We ran r2SCAN+rVV10 with HSE06 band edges on F-43m YNiBi(110) on P42/mnm TiO2(110) and found that its VBM of YNiBi relative to TiO2 is 3.26 eV and its CBM of YNiBi relative to TiO2 is 0.105 eV.

We ran r2SCAN+rVV10 with HSE06 band edges on P63mc ZnO(10-10) on Cmcm KCuO2(110) and found that its VBM of ZnO relative to KCuO2 is 1.17 eV and its CBM of ZnO relative to KCuO2 is 0.753 eV.